{"compound": "LuPt2Cd", "space_group": "I4/mmm", "method": "r²SCAN", "bulk modulus K [GPa]": 149}